Computed values

According to DFT (PBEsol), Zn6SeS2Te3 [P31m] (+0.8% biaxial strain in the (0001) plane) has a lowest Γ-point phonon frequency excluding acoustic modes (imaginary reported as negative) of 47.22 1/cm.